DFT results

Formula, Symmetry, Method, Volume per atom [Å³ per atom]
ordered VGe0.75Sn0.25, "R3m, No. 160", HSE12, 17.8
TiGaB, P-6m2, HISS, 11.9
Al5N2P3, R3m, GAM, 16.3
In2AlSb3, Cm, SOGGA, 32.4
Ga2InP3, "C2221, No. 20", PET-OMat-S (machine-learned potential), 22.6
InYO2S, "P4mm, No. 99", optB88-vdW, 18.2
InLu2La, "P4/mmm, No. 123", DFT-HSE06, 30.1
SrMg2Cu2, Fmmm, DFT-r2SCAN, 22.1